- ZrIr6Si4 (space group #187): r2SCAN (remark: metallic, and in good metals electrons carry most of the heat) Pugh ratio (K/G) 2.58, speed of longitudinal sound waves 5.41 km/s, transverse acoustic velocity 2.73 km/s, Debye-averaged speed of sound 3.07 km/s, Debye temperature (Θ_D) 375 K, glass limit of κ_lat 1.0 W/m·K